DFT results

formula & space group & functional & result \\
\hline
SnCu$_5$ & C2/m & r2SCAN & shortest Cu–Cu distance 2.50 Å; Cu–Sn nearest-neighbor distance 2.64 Å \\
SnMg$_2$N & R$\bar{3}$m & r2SCAN & Mg–N nearest-neighbor distance 2.12 Å; shortest Sn–Sn distance 3.23 Å \\
In$_3$Au$_2$AgY$_3$ & P$\bar{6}$2m & r2SCAN & Ag–In nearest-neighbor distance 2.82 Å; Au–In nearest-neighbor distance 2.92 Å; Y–Au nearest-neighbor distance 3.07 Å \\
Tl$_2$CsF$_3$ & Pmc2$_1$ & r2SCAN+rVV10 & Tl–F nearest-neighbor distance 2.28 Å; Cs–F nearest-neighbor distance 2.99 Å \\